Calculated properties

According to r2SCAN meta-GGA, N diffusion along the (21-31) twin boundary in hcp Ru (remark: this method missed its lab check) has a segregation energy relative to the most stable site in bulk Ru (negative = favourable) of -1.70 eV.

At the r2SCAN meta-GGA level, C diffusion along the coincidence interface of Ru(0001) with N-terminated TiN(111) (matched at 16:13 surface cells, rotated by 13.9°, TiN strained by 0.3% and 0.3%) (remark: this method missed its lab check; an idealized interface) shows a segregation energy relative to the most stable site in bulk Ru (negative = favourable) of -0.33 eV.

At the RPBE+D4 level, O diffusion along the coincidence interface of Ru(0001) with two sheets of graphene (commensurate 13:16 surface cells, θ = 13.9°, ε(graphene) = -1%, -1%) (remark: the same calculation in r2SCAN missed its lab check; an idealized interface; its electronic state is unsure; its dispersion energy is unsure) shows a segregation energy relative to the most stable site in bulk Ru (negative = favourable) of -3.14 eV.